First-principles data

When MgAu$_2$Zn$_6$ in C2/m is calculated with r2SCAN meta-GGA, the elastic constant (C11) is 99.0 GPa, the elastic constant (C12) is 90.5 GPa, the elastic constant (C13) is 63.4 GPa, the elastic constant (C22) is 164 GPa, the elastic constant (C23) is 69.6 GPa and the elastic constant (C33) is 119 GPa.
When AgCuSe in C2/m is calculated with r2SCAN meta-GGA, the elastic constant (C44) is 35.0 GPa, the elastic constant (C55) is 7.8 GPa, the elastic constant (C66) is 17.1 GPa, the elastic constant (C15) is 5.3 GPa, the elastic constant (C25) is 0.6 GPa and the elastic constant (C35) is 0.1 GPa.